First-principles data

We ran r²SCAN on Sc3Se in Cmcm and found that its partial DOS of Sc 3d states at EF per eV and Sc atom is 0.81 and its partial DOS of Se 4p states at EF per eV and Se atom is 0.031.
When Sc2B3C2 in Cmmm is calculated with r²SCAN, the partial DOS of Sc 3d states at EF per eV and Sc atom is 0.56, the partial DOS of B 2p states at EF per eV and B atom is 0.16 and the partial DOS of C 2p states at EF per eV and C atom is 0.13.
We ran r²SCAN on Sr3Ir2Zn3 in Cmcm and found that its partial DOS of Sr 4d states at EF per eV and Sr atom is 0.31, its partial DOS of Ir 5d states at EF per eV and Ir atom is 0.31 and its partial DOS of Zn 3d states at EF per eV and Zn atom is 0.007.
We ran r²SCAN on La2Pd3ZnAs4 in P-4m2 and found that its partial DOS of La 5d states at EF per eV and La atom is 0.33, its partial DOS of La 4f states at EF per eV and La atom is 0.14, its partial DOS of Pd 4d states at EF per eV and Pd atom is 0.33, its partial DOS of Zn 3d states at EF per eV and Zn atom is 0.011, its partial DOS of As 4s states at EF per eV and As atom is 0.053 and its partial DOS of As 4p states at EF per eV and As atom is 0.39.
When BaLaAl2Ge2 in P-3m1 is calculated with r²SCAN, the partial DOS of Ba 5d states at EF per eV and Ba atom is 0.76, the partial DOS of La 5d states at EF per eV and La atom is 0.69, the partial DOS of La 4f states at EF per eV and La atom is 0.068, the partial DOS of Al 3p states at EF per eV and Al atom is 0.20, the partial DOS of Ge 4s states at EF per eV and Ge atom is 0.015 and the partial DOS of Ge 4p states at EF per eV and Ge atom is 0.13.
When BiIn4SnSe8 in R3m is calculated with r2SCAN+rVV10, the partial DOS of Se 4p states at EF per eV and Se atom is 0.11.
When Heusler Pd2HfSn in Fm-3m is calculated with r²SCAN, the partial DOS of Pd 4d states at EF per eV and Pd atom is 0.20, the partial DOS of Hf 5d states at EF per eV and Hf atom is 0.71, the partial DOS of Sn 5s states at EF per eV and Sn atom is 0.023 and the partial DOS of Sn 5p states at EF per eV and Sn atom is 0.23.
When IrAuZn2 in P4/mmm is calculated with r²SCAN, the partial DOS of Ir 5d states at EF per eV and Ir atom is 0.26, the partial DOS of Au 5d states at EF per eV and Au atom is 0.043 and the partial DOS of Zn 3d states at EF per eV and Zn atom is 0.009.